DFT results

formula; system; method; remark; reaction energy of the ligand uptake step [eV]
HfF4(-111) facet; reaction Hf(NMe2)* + F* + HNMe2(g) → Hf(NMe2)2* + HF(g) at a top Hf atom (originally bonded to 6 F), 1.78 nm² slab cell; RPBE//r2SCAN+rVV10; "not checked against measurements; a state may be metastable"; 1.31